Task: estimate the DFT (r2SCAN) result for LaGaSe2 (Pmn21) (remark: doubtful).
Answer: mean electron mass 0.76 m_e

Q: What does r2SCAN+rVV10 give for GaAsSiTe (P3m1, no. 156) (remark: doubtful)?
A: The mean electron mass is 0.11 m_e.

Q: What does DFT (PBEsol) give for InGaSeS (Pm, no. 6)?
A: The mean electron mass is 0.34 m_e.

Q: What does rSCAN give for CuGa2AsS2 (I-4m2, no. 119)?
A: The mean electron mass is 0.10 m_e.